DFT results

formula & space group & case & theory & remark & E$_{rel}$ (reference: P3m1 ordering, 31% unlike pairs) [meV per atom] \\
\hline
Si$_4$Ge$_2$CSn & P3m1, No. 156 & P3m1 ordered phase, 23% dissimilar pairs & DFT (PBEsol) & - & -190.6 \\
ordered MoS$_{0.5}$SeTe$_{0.5}$ & P3m1, No. 156 & P3m1 ordered phase, 4% dissimilar pairs & SCAN & doubtful: it includes the strain energy of another functional's geometry & -1.920 \\